Computed values

compound & space group & method & electron band mass [m0] \\
\hline
RbCd2BO3BrCl & R3 & HSE06 & 0.49 \\
CdMgS$_{3}$Zn & Cm & r2SCAN & 0.22 \\